First-principles data

| Compound | Functional | Remark | Result |
|---|---|---|---|
| one Nb atom on free-standing pristine monolayer 1H-MoS2 | r2SCAN+rVV10 | this method missed its lab check | saddle-point energy for passing through, measured from the free-atom limit -0.47 eV; E_f of the penetration transition state (μ_Nb = bulk Nb) 6.29 eV |
| elementary step CH2NC* → CH2* + CN* on CoAl(110) with mixed Al/Co termination | r2SCAN+rVV10//rev-vdW-DF2 | not checked against measurements; the slab's lower magnetic state isn't used | ΔEr (each adsorbed species calculated separately) -0.77 eV |